ZrP₂O₆F₂ [P-3], neutral Fᵢ defect, 33-atom supercell
functional: r²SCAN+D3(BJ)
largest shift of a host atom: 0.643 Å

NbWIrO9 [P3], neutral O interstitial, 36-atom cell
functional: DFT-r2SCAN
remark: doubtful: the result may have an error that comes from the set-up or the analysis
largest shift of a host atom: 1.192 Å